Simulation summary

Q: What does PET-MAD (a learned potential) give for Ge hopping along Si²⁺-O-Si²⁺ at a rough Si(001)/SiO2 interface (across 13: Si-O-Si 141°)?
A: The reaction energy of the hop is -0.0487 eV and the migration barrier Em is 0.201 eV.

Task: estimate the HSE06 result for nitrogen diffusion via the Si⁰–Si²⁺–O pathway at the -4.5% strained SiO2/Si(001) interface (model B, entry 35, d(Si–Si) = 2.42 Å, ∠Si–O–Si = 145°).
Answer: reaction energy of the hop 4.59 eV and migration barrier Em 5.44 eV

Task: estimate the HSE06 result for the O→Si⁴⁺→O hopping pathway for O in a-SiO2 at ε = +1.5% (structure G, site 75, θ(Si–O–Si) = 133°, 170°).
Answer: reaction energy of the hop -0.600 eV and migration barrier Em 1.72 eV

Q: What does r²SCAN (CP2K, on a learned potential's structure) give for boron migration along the Si⁰–Si³⁺–O pathway in model A of the interface between (110) silicon and SiO2 (entry 1, with Si–Si bond length 2.33 Å and Si–O–Si bond angle 125°) under an applied strain of -3.0%?
A: The reaction energy of the hop is -0.379 eV and the migration barrier Em is 1.31 eV.

Task: estimate the PET-MAD (a learned potential) result for one oxygen atom moving along the Ge-CH2-Si⁴⁺ linkage (one Si⁴⁺ replaced by Ge, the bridging O by CH2) in an amorphous SiO2 network (model B, across 1, 114° Si-O-Si angle) strained by -2.1%.
Answer: reaction energy of the hop -0.595 eV and migration barrier Em 2.36 eV

Task: estimate the PET-MAD (a learned potential) result for interfacial C hopping in -6.0%-strained Si(110)/SiO2 (model A, path Si⁰-Si¹⁺-O, entry 55: r(Si-Si) = 2.30 Å, θ(Si-O-Si) = 148°).
Answer: reaction energy of the hop 3.05 eV and migration barrier Em 3.43 eV

Task: estimate the PET-MAD (a learned potential) result for C migration along the NH–Si⁴⁺–O path (NH replacing O) at the Si(001)/SiO2 interface (model A, around site 28, Si–O–Si angles of 148° and 148°).
Answer: reaction energy of the hop 0.977 eV and migration barrier Em 2.48 eV

Task: estimate the PET-MAD (a learned potential) result for Si migration along the Si³⁺–O–Si⁴⁺ path at the Si(001)/SiO2 interface (model A, across-type path 1, Si–O–Si angle 118°).
Answer: reaction energy of the hop 0.629 eV and migration barrier Em 0.843 eV

Task: estimate the PET-MAD (a learned potential) result for S diffusion along the O–Si⁴⁺–S_O path in a-SiO2 (model E, around site 31, ∠Si–O–Si = 120° and 120°).
Answer: reaction energy of the hop -0.873 eV and migration barrier Em 1.35 eV